{"formula": "Co2AlO4", "sg": "Imma", "case": "at 300 K", "xc": "r2SCAN+U", "lattice thermal conductivity (κ_l) along [100] [W m-1 K-1]": 42, "κ_L,b [W m-1 K-1]": 44, "κ_lat (c axis) [W m-1 K-1]": 42}